Simulation summary

Ba2SrYSe4 [P2/m]; r2SCAN+rVV10; absorptive part of the interband relative permittivity at 3 eV: 0.15; absorptive part of the interband relative permittivity at 5 eV: 5.3
barium platinum silicide BaPtSi3 [I4mm]; DFT (r2SCAN); mean Bader effective charge QB of Ba: 1.23 e; mean Bader effective charge QB of Pt: -1.56 e; mean Bader effective charge QB of Si: 0.11 e
SrCuPuO5 [C2/c]; DFT (r2SCAN); magnetic moment on the copper atom: -0.32 μB; magnetic moment on the plutonium atom: 1.53 μB
titanium cobalt antimonide Ti10CoSb5 [I422]; DFT (r2SCAN); Fermi-level density of states: 0.76 per eV per atom
Yb-Au-In compound YbAuIn [P-62m]; DFT (r2SCAN); optical absorption per unit volume of a small spherical particle in water between 400 and 700 nm: 20 μm²/μm³; optical absorption per unit volume of a small spherical particle in water between 700 and 1350 nm: 5.5 μm²/μm³
NaCeMoO4 [Imma]; r2SCAN+U; VB1–VB2 splitting in the spin channel of the VBM: 0.11 eV
CuSiF6 [P-1]; r2SCAN shifted to the HSE06 gap; direct absorption edge (α = 1 μm⁻¹): 4.82 eV; theoretical E_onset − Eg: 0.02 eV; direct absorption edge (α = 10 μm⁻¹): 7.13 eV; 589 nm absorption coefficient due to k-conserving transitions: 0.00 per μm; limiting efficiency of a 0.5-micrometre-thick solar cell based on the direct absorption spectrum: 0.0 %
C7H7NO3 [P-1]; r2SCAN+rVV10; conduction-band effective mass: 3.90 m0
ScHf4Zn5 [P4/mmm]; DFT (r2SCAN); absorptive part of the interband relative permittivity at 3 eV: 14; absorptive part of the interband relative permittivity at 5 eV: 7.4
CuPt-ordered Ga2AsP [R3m]; DFT (r2SCAN); splitting of the top two valence bands: 0.00 eV
Yb3SbBr3 [Pm-3m]; r2SCAN+rVV10; Fermi-level density of states: 0.089 per eV per atom
rubidium thallium bismuth oxide Rb2TlBiO4 [I-4]; r2SCAN shifted to the HSE06 gap; theoretical E_onset − Eg: 0.49 eV; direct absorption edge (α = 10 μm⁻¹): 2.38 eV; 589 nm absorption coefficient due to k-conserving transitions: 0.00 per μm; limiting efficiency of a 0.5-micrometre-thick solar cell based on the direct absorption spectrum: 11.1 %
NaSeO2Cl [P21/m]; DFT (r2SCAN); formation energy relative to the convex hull: 63 meV per atom; atomisation energy per atom: 3.32 eV atom⁻¹; density: 3.31 g/cc
C7H13N3 [P-1]; r2SCAN+rVV10 shifted to the HSE06 gap; direct absorption edge (α = 1 μm⁻¹): 5.42 eV; theoretical E_onset − Eg: 0.23 eV; direct absorption edge (α = 10 μm⁻¹): 5.75 eV; 589 nm absorption coefficient due to k-conserving transitions: 0.00 per μm; limiting efficiency of a 0.5-micrometre-thick solar cell based on the direct absorption spectrum: 0.0 %
ScH2Cl3 [P63/mmc]; r2SCAN+rVV10 shifted to the HSE06 gap; direct absorption edge (α = 1 μm⁻¹): 4.37 eV; theoretical E_onset − Eg: 0.43 eV; direct absorption edge (α = 10 μm⁻¹): 4.83 eV; 589 nm absorption coefficient due to k-conserving transitions: 0.00 per μm; limiting efficiency of a 0.5-micrometre-thick solar cell based on the direct absorption spectrum: 0.0 %
calcium platinum antimonide Ca2Pt6Sb [C2/m]; DFT (r2SCAN); Ca-3d N(EF) per eV per Ca atom: 0.17; Pt-5d N(EF) per eV per Pt atom: 0.44; Sb-5s N(EF) per eV per Sb atom: 0.13; Sb-5p N(EF) per eV per Sb atom: 0.37